First-principles data

Q: What does HISS give for H interstitial near the amorphous HfO2/amorphous Al2O3 interface (host a-Al2O3, depth from interface 1: 1.1 Å, bonded neighbors: 1 O at q = +1, 1 Al and 1 Hf at q = -1) (remark: one site in one model; a metastable level in HSE06; its depth differs with its charge; the same calculation in HSE06 missed its lab check)?
A: The transition level above valence band of amorphous HfO2 (+1/0) is 6.20 eV.

Task: estimate the r²SCAN+rVV10 result for an orthorhombic (Pca2_1) Hf0.5Zr0.5O2(001) ferroelectric capacitor with Ti-terminated TiN(111) electrodes at zero bias (8 cation planes thick, ordered alloy, rock-salt TiN strained to fit the film, abrupt single-domain model, polarization counted from cubic fluorite, polarized from bottom to top, with one added O atom in the top electrode, one per 79 Å², neutral cell, planes counted from the interface that the polarization points away from) (remark: not checked against measurements; an electrode reconstructed; the defect may be spread over several sites; the film became distorted at an interface).
Answer: mean cation Bader charge in cation plane 1 2.19 e, mean cation Bader charge in cation plane 2 2.67 e, mean cation Bader charge in cation plane 3 2.67 e, mean cation Bader charge in cation plane 4 2.67 e, mean cation Bader charge in cation plane 5 2.67 e and mean cation Bader charge in cation plane 6 2.64 e

Q: What does rev-vdW-DF2//r²SCAN+rVV10 give for the reaction Zn(C2H5)2(g) + NH2* → NH(ZnC2H5)* + C2H6(g) (exchange with a surface group; the two bonds swap partners) at a surface Al atom on otherwise uncovered AlN(10-10) (one N neighbour carrying H, 1.23 nm² slab cell) (remark: not checked against measurements)?
A: The reaction energy (from the separated reactants to the separated products) is -1.59 eV, the reaction energy (from the separated reactants to the adsorbed products, before desorption) is -2.01 eV and the desorption energy of the gaseous product is 0.42 eV.

Task: estimate the r²SCAN-D4//ωB97X-D3(BJ) result for the gas-phase dissociative electron attachment e⁻ + MoCl(PMe3) → Mo(PMe3)⁻ (as loosely held pieces) + Cl (remark: not checked against measurements).
Answer: thermochemical threshold energy at 0 K 4.94 eV

Task: estimate the PBEsol on r²SCAN geometries result for the point defect Pt_W in WN (Pm-3m, #221) (remark: not checked against measurements).
Answer: solution energy (against bulk Pt and bulk W) 3.16 eV

Q: What does DFT-r2SCAN give for hexagonal wurtzite CdS (P6₃mc) containing 2.8×10²⁰ Ga per cm³ on Cd sites, 1.39% of them (periodic dopant array, charge state q = 0, cell fixed to the undoped r2SCAN+rVV10 lattice, no SOC) (remark: not checked against measurements)?
A: The calculated band gap of the undoped host is 1.661 eV.

Task: estimate the r²SCAN on r²SCAN+rVV10 geometries result for an N atom (in C4H14N2OZr; bonded to H, 2 C and Zr; donating an H bond to O) of the adsorbed product of the step O-Zr(NMe2)3* + H2O → O-Zr(NMe2)2(OH)* + HNMe2 (earlier: Zr(NMe2)4 binds at O-H and loses NMe2 as HNMe2) on amorphous Ta2O5 surface at a coverage of 4.7 OH per nm² (adsorbed at a surface density of 0.79 × 10¹⁴ per cm²) (remark: one small patch, and a learned potential made the glass; the surface is metastable, as it has a lower form; one NMe2 had taken a further hydrogen beforehand, which the equation doesn't show; the product may have lower forms).
Answer: Bader charge of N (ground state) -1.23 e, Bader charge of N (with the core hole, counting its charge) -1.23 e and adsorbate's gain of Bader electrons with the core hole (which overstates the charge transfer) 0.15

Q: What does r²SCAN+rVV10//rev-vdW-DF2 give for Al(CH3)2Cl adsorbed on Al-terminated Al3Ta(110) precovered with 7.2 Br per nm² (slab area 1.4 × 10⁻¹⁴ cm² per cell) (remark: the same calculation in rev-vdW-DF2 missed its lab check on clean surfaces; the surface itself rearranges; the layer rearranges into a lower form than its reference; may include a further rebuilding of the surface; it binds differently on the clean surface)?
A: The change in adsorption energy from the clean surface (positive if weaker) is 1.08 eV.